Computed values

Li2PtH4 [P4/mmm] by r2SCAN+rVV10 => enthalpy of formation -0.5 eV atom⁻¹
Ac2PdTl4In4 [P4/mmm] by isotropic Eliashberg theory in PBEsol => T_c (isotropic Migdal–Eliashberg) 0.5 K
Sc5Pt2Sb [I4/mcm] by r²SCAN => enthalpy of formation -1.0 eV atom⁻¹
CsLi4Cl5 [Pmc2_1] by r²SCAN => ρ_calc 2.39 g cm⁻³, E_hull (compound itself excluded from the hull) 13 meV atom⁻¹, cohesive energy 3.45 eV atom⁻¹
Cs2SnSe3 [C2/m] by r²SCAN => high-frequency relative permittivity 4.01
MgInCl3 [R-3] by vdW-DF3-opt2 => ρ_calc 2.98 g cm⁻³, E_hull (compound itself excluded from the hull) 47 meV atom⁻¹
MnBr3 [R3] by r2SCAN+rVV10 => electron DOS mass 3.12 m0, minimum directional electron effective mass 1.28 m0, electron effective mass in the heaviest direction 2.36 m0, energy separation to the next conduction band at the CBM 0.29 eV, hole DOS mass 12.33 m0, lowest hole effective mass in any crystal direction 5.60 m0
Li4Ni3FeO8 [R-3m] by r2SCAN+U => ρ_calc 4.71 g cm⁻³, E_hull (compound itself excluded from the hull) 35 meV atom⁻¹, density of states at the Fermi energy 0.06 per eV per atom
NaSnP [R3m] by r²SCAN => ρ_calc 3.64 g cm⁻³, E_hull (compound itself excluded from the hull) 39 meV atom⁻¹, cohesive energy 2.93 eV atom⁻¹
HfOBr [P4/nmm], non-spin-polarized by r2SCAN+rVV10 => ρ_calc 8.43 g cm⁻³, cohesive energy 5.88 eV atom⁻¹, density of states at the Fermi energy 0.825 per eV per atom
LiCuO [F-43m] by r²SCAN => magnetic moment 0.0 Bohr magnetons per atom
BiSbS3 [P2_1/m] by GGA-PBEsol => magnetic moment 0.0 Bohr magnetons per atom
BaPdTe [P-6m2] by r2SCAN+rVV10 => ρ_calc 7.11 g cm⁻³, E_hull (compound itself excluded from the hull) 54 meV atom⁻¹, cohesive energy 4.41 eV atom⁻¹, density of states at the Fermi energy 0.01 per eV per atom
ZrIBr [P-3m1], temperature: 300 by Boltzmann equation in PET-MAD, on a structure that the potential relaxed and DFT didn't => wave-like tunneling fraction of κ_L at room temperature from the Boltzmann transport equation with a machine learning potential 0.0 %, four-phonon scattering fraction for heat-carrying phonons at room temperature (BTE, MLIP) 6 %, phonon mean free path at 50% cumulative lattice thermal conductivity at room temperature (BTE, machine-learning potential) 83.2 nm
Na2CaAu3 [P-3m1] by r²SCAN => magnetic moment 0.0 Bohr magnetons per atom
CuZn2GaS4 [I-4] by r²SCAN => calculated minimum direct energy gap 1.61 eV